First-principles data

crystal, system, theory, remark, passivation reaction energy (negative if exothermic) exchanging atoms with rhombohedral Sb and Ge (Fermi level at mid-gap of Si0.5Ge0.5) [eV]
Ge dangling bond (backed by two Si and one Ge) with Sb in place of the Ge near the interface of SiO2 on relaxed Si0.5Ge0.5(001), "depth in Si₀.₅Ge₀.₅ = 0.9 Å, relative to interface 1", HISS, one site in one model; not checked against measurements, -1.00